Simulation summary

- ordered Cs₀.₅K₀.₅Te₀.₅Se₀.₅ (#156): r2SCAN ΔE_f -1.08 eV per atom
- moganite (silica), biaxially strained by +0.8% in the (010) plane: PBEsol electron effective mass m* 0.51 mₑ [measured: SiO2 (amorphous): electron mass = 0.5 m_e (film, tunnelling effective mass, thermally grown thin oxide, Fowler-Nordheim tunnelling)]
- In2Ga3As2Bi3 (Imm2), +1.5% biaxial strain in the (001) plane, other dimensions held: SOGGA average DOS within approximately ±0.2 eV of the Fermi level 0.122 states/eV per atom
- MgY2Ni4Si3 (P-4m2): PBEsol+SOC calculated electronic band gap 0.00 eV
- TiRuPt₂Si₅ (#156), -1.5% strain applied along the [0001] axis: r2SCAN cell volume per atom 15.8 Å3/atom
- AgCu4NiSn2 (Pmm2), -3% uniaxial strain along [010], other dimensions held: r2SCAN mean NN distance 2.585 Å, minimum distance from Ag to its nearest neighbors 2.658 Å, distance from silver to the furthest atom in its first coordination sphere 2.951 Å
- RuCo₂CuAl₄ (#166): PBEsol average DOS within approximately ±0.2 eV of the Fermi level 0.695 states/eV per atom
- MoGeO₄ (#113): HSE06 maximum site-projected spin moment 1.762 μ_B
- TiSb₃P (#6), +3% strain applied along the [010] axis: r2SCAN distance from phosphorus to the furthest atom in its first coordination sphere 2.758 Å, strain averaged over the two transverse directions -1.144 %
- scandium dioxide (#141): r2SCAN+rVV10 cell volume per atom 13.8 Å3/atom
- Mn₆FeInO₂ (#225): MS-B86bl magnetization M 2.25 Bohr magnetons per atom
- PbZnSSe (#186): BEEF-vdW (remark: without LO-TO splitting) highest optical phonon frequency at Γ 283 cm^-1
- Rh₄NiCu₅ (#156), cell parameters taken from Co₄NiCu₅: PBEsol magnetization M 0.10 Bohr magnetons per atom
- copper(I) dicyanamide (#63), +3.6% shear, axes [001] and [100]: HSE06+D3(BJ) (remark: doubtful) hole effective mass (harmonic mean over directions) 1.051 mₑ
- UFeSe₃ (#63): EV93 average DOS within approximately ±0.2 eV of the Fermi level 1.104 states/eV per atom, spin polarization around the Fermi energy 56.61 %, maximum site-projected spin moment 2.180 μ_B
- Ir₂BC₃ (#42): HSE06 calculated electronic band gap 0.00 eV
- ordered Ag₂CdSn₀.₅Ge₀.₅S₄ (#6), under 4.5 GPa: PBEsol cell volume per atom 21.6 Å3/atom
- Cd₃STe₂ (#44), (001) plane strained biaxially by -3%, remaining dimensions unchanged: PBEsol hole effective mass (harmonic mean over directions) 0.162 mₑ, strain energy per atom 19.74 meV per atom, mean in-plane normal stress in the tension-positive convention -3.533 GPa
- RbKAuP (#11): MVS electron effective mass m* 0.35 mₑ
- Cr4CoNiB4 (Pmmm), -2% biaxial strain in the (100) plane: MACE-MPA-0 (machine-learned potential) cell volume per atom 8.5 Å3/atom
- Ga₂B₃N₅ (#8), biaxially strained by -1.5% in the (010) plane: HSE06 cell volume per atom 7.6 Å3/atom
- WInO4 (Cmmm), -1% uniaxial strain along [010]: MACE-MPA-0 (machine-learned potential) (remark: doubtful: it relaxed to a cell whose proportions differ from the given one's by over 8%) cell volume per atom 12.6 Å3/atom
- PtHgF₆ (#148): SevenNet-l3i5+D3(BJ) (machine-learned potential) elastic stiffness c44 16.66 GPa, ν_VRH 0.371, polycrystalline longitudinal sound velocity 2.711 km s⁻¹, polycrystalline transverse sound velocity 1.227 km s⁻¹, Debye temperature derived from elastic moduli 169.2 K
- RbLi2BrCl2 (Immm): PBEsol (remark: without LO-TO splitting) highest optical phonon frequency at Γ 333 cm^-1